CsLaSeTe [R3m] by DFT (PBEsol) → reciprocal of the direction-averaged inverse hole effective mass 0.548 m0, G_Hill 16.47 GPa, aggregate Young's modulus Y (VRH) 41.84 GPa, second-order elastic constant C11 53.30 GPa, second-order elastic constant C12 16.87 GPa